{"compound": "CsRbCa2AsSb", "space_group": "P4mm, tetragonal", "method": "HSE06", "remark": "doubtful: it includes the strain energy of another functional's geometry", "E_mix (ref. Cs2Ca2AsSb and Rb2Ca2AsSb, both P4mm) [meV per atom]": 2.428}